Compound & Symmetry & Theory & Polycrystalline shear wave velocity [km/s] & Θ$_D$ (elastic) [K] \\
\hline
BeZnSnGeP4 & No. 82 & PBEsol & 3.489 & 426.3 \\
TaNbVW9 & Imm2 & PET-MAD-S 1.6 (machine-learned potential) & 2.480 & 326.4 \\
ordered Ga$_{0.8}$Al$_{0.2}$P$_{0.8}$Sb$_{0.2}$ & Cm & PBEsol & 3.294 & 390.6 \\
CoTiSrBa$_{3}$O$_{8}$ & Amm2 & PET-OMat-S (machine-learned potential) & 3.007 & 403.6 \\